Computed values

formula & space group & case & functional & remark & isotropic ¹⁷⁷Hf hyperfine coupling a [MHz] & axial ¹⁷⁷Hf hyperfine coupling b (A∥ = a + 2b) [MHz] \\
\hline
monoclinic HfO$_2$ & P2$_1$/c & pair made of a S atom occupying an O lattice site and a vacant O site, charge -1, spin 1/2, on the O site with 3 Hf at a mean 2.08 Å and the O site with 3 Hf at a mean 2.08 Å, about C1 symmetry, nucleus: Hf with 7 O at 2.05 to 2.24 Å, 3.38 Å from the atom with the most spin & r²SCAN on HSE06 geometries & hardly checked against measurements for such a metal; this charge is never the stable one; the orbital term is left out, and may be large; the isotropic part lacks core polarization & 13.2 & 0.48 \\